wurtzite GaN, arsenic–zinc complex (As_N–Zn_Ga), charge 0, spin 1/2, about Cs symmetry, nucleus: Ga with 3 N at 1.92 to 1.93 Å and 1 As at 2.29 Å, 2.29 Å from the atom with the most spin; PBEsol on HSE06 geometries (remark: the isotropic part lacks core polarization); ⁶⁹Ga isotropic hyperfine coupling -28.3 MHz; ⁶⁹Ga anisotropic hyperfine parameter b (A∥ = a + 2b) 2.92 MHz
β-Ga2O3 (C2/m), beryllium–sulfur complex (Be_Ga–S_O), charge 0, spin 1/2, on the Ga site with 4 O at a mean 1.84 Å and the O site with 3 Ga at a mean 1.91 Å, about Cs symmetry, nucleus: Ga with 5 O at 1.93 to 2.11 Å and 1 S at 2.32 Å, 2.32 Å from the atom with the most spin, mean of 2 alike; PBEsol on HSE06 geometries (remark: this charge is never the stable one; the isotropic part lacks core polarization); ⁶⁹Ga isotropic hyperfine coupling -45.3 MHz; ⁶⁹Ga anisotropic hyperfine parameter b (A∥ = a + 2b) -0.57 MHz